First-principles data

Q: What does HSE give for Ru on In's site in bixbyite In2O3 [Ia-3] (charge +1, spin 1, on the In site with 6 O at a mean 2.18 Å, about Ci symmetry, nucleus: Ru with 6 O at 1.97 to 2.05 Å, part of the defect and with the most spin) (remark: transition-metal guests' couplings missed their lab check; the orbital term is left out, and may be large)?
A: The principal ¹⁰¹Ru hyperfine coupling constant of smallest magnitude is 38.3 MHz, the ¹⁰¹Ru HFC principal value Ai (middle in magnitude) is 91.8 MHz, the principal ¹⁰¹Ru hyperfine coupling constant (largest in magnitude) is 94.8 MHz and the core-polarization contribution to the ¹⁰¹Ru Fermi-contact hyperfine term is 22.2 MHz.